Calculated properties

transition-state theory on ωB97M-V//r²SCAN+rVV10 run on non-crystalline HfO₂ with 6.7 surface OH groups per square nanometer, reaction O-H* + HfCp2Cl2 → O-Hf(C5H5)2Cl* + HCl (HfCp2Cl2 = dichlorobis(cyclopentadienyl)hafnium) at a full inhibitor layer of aniline (bound by aniline + OH* → C6H6N* + H2O; 4.2 per nm²), 1.19 nm² slab cell, gas phase at 10 Pa (remark: not checked against measurements; from a constrained structure, not a true saddle; one patch of a glass that a learned potential made; the final products' energy is unknown; with estimated vibrations) finished: log10 of the net turnover frequency in s⁻¹ at 150 °C, neglecting competing reactions = -40.9, log10 of the net turnover frequency in s⁻¹ at 250 °C, neglecting competing reactions = -33.2, log10 of the net turnover frequency in s⁻¹ at 350 °C, neglecting competing reactions = -27.9
transition-state theory on rev-vdW-DF2//r²SCAN+rVV10 run on pristine Ru(0001), reaction Mo(MeCp)(CO)2(NO) → Mo(MeCp)(CO)(NO)* + CO* (Mo(MeCp)(CO)2(NO) = dicarbonyl(methylcyclopentadienyl)(nitrosyl)molybdenum), 1.01 nm² slab cell, gas phase at 10 Pa (remark: this method missed its lab check on sticking probabilities; a structure isn't fully relaxed) finished: log10 of the net turnover frequency in s⁻¹ at 150 °C, neglecting competing reactions = 4.2, log10 of the net turnover frequency in s⁻¹ at 250 °C, neglecting competing reactions = 4.1, log10 of the net turnover frequency in s⁻¹ at 350 °C, neglecting competing reactions = 4.0, log10 of the net turnover frequency in s⁻¹ at 450 °C, neglecting competing reactions = 3.9
transition-state theory on rev-vdW-DF2//r²SCAN+rVV10 run on non-crystalline SiO₂ with 4.1 surface OH groups per square nanometer, reaction O-[C6H15Si]* + HfCp(NMe2)3 → O-Hf(C5H5)(NMe2)2* + [C6H15Si]NMe2 (HfCp(NMe2)3 = (cyclopentadienyl)tris(dimethylamido)hafnium) at a full inhibitor layer of butyl(dimethylamino)dimethylsilane (bound by SiMe2(nBu)(NMe2) + H* → SiC6H15* + C2H7N; 2.1 per nm²), 1.45 nm² slab cell, gas phase at 10 Pa (remark: not checked against measurements; a higher saddle may lie on the way; a spectator ligand has slipped on or left its metal; from a constrained structure, not a true saddle; one patch of a glass that a learned potential made; the separated products may be too high; the slab has a lower form; with estimated vibrations) finished: log10 of the net turnover frequency in s⁻¹ at 150 °C, neglecting competing reactions = -34.7, log10 of the net turnover frequency in s⁻¹ at 250 °C, neglecting competing reactions = -28.9, log10 of the net turnover frequency in s⁻¹ at 350 °C, neglecting competing reactions = -25.0
transition-state theory on optB88-vdW//r²SCAN+rVV10 run on pristine Ir(111), reaction H2 → H* + H*, 1.02 nm² slab cell, gas phase at 10 Pa (remark: r2SCAN+rVV10 missed its lab check on barriers; assumes that the H is carried off; no saddle was found) finished: log10 of the net turnover frequency in s⁻¹ at 150 °C, neglecting competing reactions = 5.3, log10 of the net turnover frequency in s⁻¹ at 250 °C, neglecting competing reactions = 5.2, log10 of the net turnover frequency in s⁻¹ at 350 °C, neglecting competing reactions = 5.2, log10 of the net turnover frequency in s⁻¹ at 450 °C, neglecting competing reactions = 5.1
transition-state theory on HSE06-D3(BJ)//r²SCAN+rVV10 run on Si(100)-(2×1) with H-Si-Si-H surface dimers (one H per dimer atom), reaction RuO4 → RuO3* + O* (with further changes of bonds, opening one of the surface's Si-Si bonds, with one of its O inserted into a bond of the surface), 1.18 nm² slab cell, gas phase at 10 Pa (remark: r2SCAN+rVV10 missed its lab check on sticking probabilities; a higher saddle may lie on the way; a lower, reacted state exists; a spin crossing wasn't calculated; a structure isn't fully relaxed; an electron probably moves on adsorption; an unconfirmed saddle; other bonds change too; the path was followed in a higher electronic state; with estimated vibrations) finished: log10 of the net turnover frequency in s⁻¹ at 150 °C, neglecting competing reactions = 4.3, log10 of the net turnover frequency in s⁻¹ at 250 °C, neglecting competing reactions = 4.3, log10 of the net turnover frequency in s⁻¹ at 350 °C, neglecting competing reactions = 4.2, log10 of the net turnover frequency in s⁻¹ at 450 °C, neglecting competing reactions = 4.2
transition-state theory on r²SCAN+rVV10 run on non-crystalline Al₂O₃ with 7.2 surface OH groups per square nanometer, reaction [CH3O3S]* + MoCl5 → Cl* + [CH3O3S]MoCl4 at a full inhibitor layer of methanesulfonic acid (bound by MeSO3H + OH* → CH3SO3* + H2O; 3.6 per nm²), 1.11 nm² slab cell, gas phase at 10 Pa (remark: not checked against measurements; from a constrained structure, not a true saddle; in the adsorbed product the ligand only bridges to the surface; one patch of a glass that a learned potential made; the slab has a lower form; the true top may be higher; with estimated vibrations) finished: log10 of the net turnover frequency in s⁻¹ at 250 °C, neglecting competing reactions = -5.3, log10 of the net turnover frequency in s⁻¹ at 400 °C, neglecting competing reactions = -4.7, log10 of the net turnover frequency in s⁻¹ at 550 °C, neglecting competing reactions = -4.2
transition-state theory on HSE06-D3(BJ)//r²SCAN+rVV10 run on hydroxylated m-ZrO₂(1̄11) slab carrying 4.5 bridging OH per nm², reaction SiMe2(NMe2)2 → SiMe2(NMe2)* + NMe2* (SiMe2(NMe2)2 = bis(dimethylamino)dimethylsilane), 1.33 nm² slab cell, gas phase at 10 Pa (remark: r2SCAN+rVV10 missed its lab check on sticking probabilities; a lower path may exist; includes a rearrangement of the surface; the product can fall back, so it assumes a further step that takes 1 s; with estimated vibrations) finished: log10 of the net turnover frequency in s⁻¹ at 150 °C, neglecting competing reactions = -7.2, log10 of the net turnover frequency in s⁻¹ at 250 °C, neglecting competing reactions = -4.4, log10 of the net turnover frequency in s⁻¹ at 350 °C, neglecting competing reactions = -5.6, log10 of the net turnover frequency in s⁻¹ at 450 °C, neglecting competing reactions = -7.0
transition-state theory on rev-vdW-DF2//r²SCAN+rVV10 run on amorphous Si₃N₄, surface groups: 4.3 NH₂/nm² + 4.3 NH/nm², reaction [C11H19O2]* + Mo(CO)6 → [C11H19O2]Mo(CO)5* + CO at a full inhibitor layer of 2,2,6,6-tetramethyl-3,5-heptanedione (enol) (bound by Hthd + NH2* → C11H19O2* + NH3; 1.7 per nm²), less one molecule per cell,, 1.16 nm² slab cell, gas phase at 10 Pa (remark: not checked against measurements; its edge-sharing tetrahedra may be unusually reactive; one patch of a glass that a learned potential made; the reference layer relaxed to a lower form; the slab has a lower form; with estimated vibrations) finished: log10 of the net turnover frequency in s⁻¹ at 150 °C, neglecting competing reactions = -14.4, log10 of the net turnover frequency in s⁻¹ at 250 °C, neglecting competing reactions = -11.7, log10 of the net turnover frequency in s⁻¹ at 350 °C, neglecting competing reactions = -9.9
transition-state theory on r²SCAN+rVV10 run on non-crystalline TiO₂ with 4.1 surface OH groups per square nanometer, reaction O-H* + RuCpEt(CO)2 → O-Ru(C5H5)(CO)2* + C2H6 (RuCpEt(CO)2 = dicarbonyl(cyclopentadienyl)(ethyl)ruthenium), 1.46 nm² slab cell, gas phase at 10 Pa (remark: this method missed its lab check on sticking probabilities; one patch of a glass that a learned potential made) finished: log10 of the net turnover frequency in s⁻¹ at 150 °C, neglecting competing reactions = -3.1, log10 of the net turnover frequency in s⁻¹ at 250 °C, neglecting competing reactions = -2.8, log10 of the net turnover frequency in s⁻¹ at 350 °C, neglecting competing reactions = -2.6, log10 of the net turnover frequency in s⁻¹ at 450 °C, neglecting competing reactions = -2.4
transition-state theory on optB88-vdW//r²SCAN+rVV10 run on pristine W(110), reaction C3H9Si* + H2O → C3H10Si + OH* at a full inhibitor layer of chlorotrimethylsilane (bound by SiMe3Cl → SiC3H9* + Cl*; 2.0 per nm²), 1.48 nm² slab cell, gas phase at 10 Pa (remark: r2SCAN+rVV10 missed its lab check on layers' densities and losses; includes a rearrangement of the surface; the adsorbed product is no minimum; the products lie above the transition state) finished: log10 of the net turnover frequency in s⁻¹ at 150 °C, neglecting competing reactions = -3.1, log10 of the net turnover frequency in s⁻¹ at 250 °C, neglecting competing reactions = 1.1, log10 of the net turnover frequency in s⁻¹ at 350 °C, neglecting competing reactions = 2.7, log10 of the net turnover frequency in s⁻¹ at 450 °C, neglecting competing reactions = 2.6
transition-state theory on optB88-vdW//r²SCAN+rVV10 run on bare Cu(111), reaction Hf(NMe2)4 → C8H23HfN4* + H* (by C-H scission; Hf(NMe2)4 = tetrakis(dimethylamido)hafnium) at a full inhibitor layer of 1,3-dimethylimidazol-2-ylidene (bound by IMe → C5H7N2* + ½ H2; 3.4 per nm²), less one molecule per cell,, 1.48 nm² cell, gas at 10 Pa (remark: not checked against measurements; a product has no bond to the surface, and might desorb; assumes that the H is carried off; from a constrained structure, not a true saddle; its electronic state is in doubt; the inhibitors move aside, over an unknown barrier; with estimated vibrations) finished: log10 of the net turnover frequency in s⁻¹ at 150 °C, neglecting competing reactions = -12.1, log10 of the net turnover frequency in s⁻¹ at 250 °C, neglecting competing reactions = -10.8, log10 of the net turnover frequency in s⁻¹ at 350 °C, neglecting competing reactions = -9.9
transition-state theory on r²SCAN+rVV10 run on non-crystalline Ta₂O₅ with 4.7 surface OH groups per square nanometer, reaction O-H* + Ru(EtCp)2 → O-Ru(EtCp)* + EtCpH (Ru(EtCp)2 = bis(ethylcyclopentadienyl)ruthenium) at a full inhibitor layer of acetylacetone (enol) (bound by Hacac + OH* → C5H7O2* + H2O; 3.1 per nm²), less one molecule per cell,, 1.27 nm² slab cell, gas phase at 10 Pa (remark: not checked against measurements; a lower path may exist; one patch of a glass that a learned potential made; the slab has a lower form; with estimated vibrations) finished: log10 of the net turnover frequency in s⁻¹ at 150 °C, neglecting competing reactions = -18.1, log10 of the net turnover frequency in s⁻¹ at 250 °C, neglecting competing reactions = -15.1, log10 of the net turnover frequency in s⁻¹ at 350 °C, neglecting competing reactions = -13.0
transition-state theory on r²SCAN+rVV10 run on bare WC(0001), ending in W, reaction MoCl5 → MoCl4* + Cl* at a full inhibitor layer of aniline (bound by aniline → C6H6N* + ½ H2; 3.4 per nm²), less one molecule per cell,, 0.88 nm² slab cell, gas phase at 10 Pa (remark: not checked against measurements; from a constrained structure, not a true saddle; the product can fall back, so it assumes a further step that takes 1 s; the true top may be higher; with estimated vibrations) finished: log10 of the net turnover frequency in s⁻¹ at 250 °C, neglecting competing reactions = -2.8, log10 of the net turnover frequency in s⁻¹ at 400 °C, neglecting competing reactions = -2.2, log10 of the net turnover frequency in s⁻¹ at 550 °C, neglecting competing reactions = -1.8
transition-state theory on r²SCAN+rVV10 run on bare (100) face of TiN, reaction [C2H5O]* + MoOCl4 → Cl* + [C2H5O]MoOCl3 at a full inhibitor layer of ethanol (bound by EtOH → C2H5O* + ½ H2; 6.7 per nm²), less one molecule per cell,, 1.78 nm² slab cell, gas phase at 10 Pa (remark: not checked against measurements; no saddle was found; the adsorbed product is only the whole precursor, with a bridging ligand; the products lie above the transition state; with estimated vibrations) finished: log10 of the net turnover frequency in s⁻¹ at 250 °C, neglecting competing reactions = -8.0, log10 of the net turnover frequency in s⁻¹ at 400 °C, neglecting competing reactions = -1.7, log10 of the net turnover frequency in s⁻¹ at 550 °C, neglecting competing reactions = 2.3
transition-state theory on optB88-vdW//r²SCAN+rVV10 run on Cu₂O(100) slab with 5.6 bridge-bonded OH per nm² (native Cu oxide model), reaction Ru(acac)2(CO)2 → Ru(acac)(CO)2* + acac* (Ru(acac)2(CO)2 = bis(acetylacetonato)dicarbonylruthenium), 1.43 nm² slab cell, gas phase at 10 Pa (remark: r2SCAN+rVV10 missed its lab check on sticking probabilities; a lower path may exist; the product can fall back, so it assumes a further step that takes 1 s; with estimated vibrations) finished: log10 of the net turnover frequency in s⁻¹ at 150 °C, neglecting competing reactions = -13.2, log10 of the net turnover frequency in s⁻¹ at 250 °C, neglecting competing reactions = -13.9, log10 of the net turnover frequency in s⁻¹ at 350 °C, neglecting competing reactions = -14.3, log10 of the net turnover frequency in s⁻¹ at 450 °C, neglecting competing reactions = -14.6